[PBE] MnCo2B in Pnma: density = 7.82 g/cc, formation energy with respect to competing phases = 12 meV per atom, cohesive energy E_c = 5.29 eV atom⁻¹, DOS at E_F = 0.76 per eV per atom
[r2SCAN+rVV10] Na2Mg3Cl8 in R-3m, no spin: formation energy per atom = -2.2 eV atom⁻¹
[PBE] Ho3Pt2Al3Si in P-62m: density = 9.25 g/cc, formation energy with respect to competing phases = 107 meV per atom, DOS at E_F = 0.38 per eV per atom
[the learned potential PET-OMATPES, at its own relaxed structure and not DFT's] VWCo2 in Fm-3m: equilibrium volume predicted by a machine-learned interatomic potential = 12.84 A^3/atom, MLIP formation energy (MLIP-relaxed structures) = 0.033 eV atom⁻¹, energy relative to competing phases from a machine-learning potential at its own optimized geometries = 116 meV per atom
[r²SCAN] NaSr5Si2Bi in Imm2: density = 3.53 g/cc, formation energy with respect to competing phases = 57 meV per atom, cohesive energy E_c = 2.99 eV atom⁻¹
[r2SCAN+rVV10] Cs3V2Cl9 in P-3m1: density = 3.55 g/cc, formation energy with respect to competing phases = 35 meV per atom, cohesive energy E_c = 3.75 eV atom⁻¹
[r²SCAN] NbReCl6 in Fm-3m: volume per atom = 29 A^3/atom
[r²SCAN] natisite-type Li2TiGeO5: bulk modulus B_0 = 103 GPa
[r2SCAN+rVV10] KTl5S3 in Cm: volume per atom = 29 A^3/atom
[r2SCAN+D4] Li4BiSe2I3 in R-3m: formation energy per atom = -1.1 eV atom⁻¹
[r²SCAN] LiFe3O5 in P1: volume per atom = 13 A^3/atom
[PBE] vanadium monoantimonide (VSb) in Cmcm: formation energy per atom = -0.1 eV atom⁻¹
[r²SCAN] KNaNi2F6 in Cmcm: net spin moment = 0.0 μ_B/atom
[r²SCAN] YBS3 in P21/c: density = 3.36 g/cc, formation energy with respect to competing phases = 24 meV per atom, cohesive energy E_c = 5.26 eV atom⁻¹
[r²SCAN] ZrTi4Be5 in P4/mmm: volume per atom = 13 A^3/atom
[r2SCAN+rVV10] Cu2TeCl6 in R-3: volume per atom = 23 A^3/atom
[LDA] YCdGa in P63mc: volume per atom = 21 A^3/atom
[optB86b-vdW] Au3I2Br in C2/m: formation energy per atom = 0.0 eV atom⁻¹
[r²SCAN] chromium diboride (CrB2) in P63/mmc, no spin: density = 5.07 g/cc, cohesive energy E_c = 5.47 eV atom⁻¹, DOS at E_F = 0.16 per eV per atom [measured: CrB2 (P6/mmm): density = 5.2 g/cm³ (ceramic, bulk density)]
[r2SCAN+rVV10] NaAu2AsP2 in C2/c: formation energy per atom = -0.3 eV atom⁻¹
[r2SCANh] Hf4Sb2O13 in Ima2: net spin moment = 0.0 μ_B/atom
[r²SCAN] Na2HgF6 in P-31m: volume per atom = 14 A^3/atom
[a learned potential, on a structure that the potential relaxed and DFT didn't] LiAgPb2F6 in Pc: equilibrium volume V_0 from ML force field relaxation only (no DFT relaxation) = 15.15 A^3/atom, MLFF formation energy E_form of the MLFF-optimised structure without DFT re-optimisation = -2.195 eV atom⁻¹, MLP-predicted formation energy with respect to competing phases for a structure relaxed by the MLP only, without DFT = 52 meV per atom
[r²SCAN] KFeN2 in C2/c: net spin moment = 0.0 μ_B/atom